First-principles data

crystal & case & theory & remark & result \\
\hline
bare monoclinic ZrO2(-111) & surface Zr atom (bonded to 6 O, and to S of the adsorbate; 1.1 Å below the adsorbate-free surface's top heavy atom) beside intact adsorbed BuSH, coverage 0.75 per nm² & r²SCAN ΔSCF on r²SCAN+rVV10 geometries & its lab check passed, but had no case like this; its calibration, in a metal, may not carry over; at best metastable, as a reacted form is lower; less sure for a transition metal in a compound & Zr 3d5/2 BE (vs. E$_{vac}$ of the adsorbate-free surface, one-point calibration to experiment) 186.80 eV \\
pristine Al(111) & Zr atom (bonded to 4 N, and to 2 Al of the surface) of intact adsorbed Zr(NMe2)4, coverage 0.91 per nm² & r²SCAN ΔSCF on r²SCAN+rVV10 geometries & its lab check passed, but had no case like this; its calibration, in a metal, may not carry over; less sure for a transition metal in a compound & Zr 3d5/2 binding energy (referenced to the Fermi level, calibrated to one measured line) 180.44 eV \\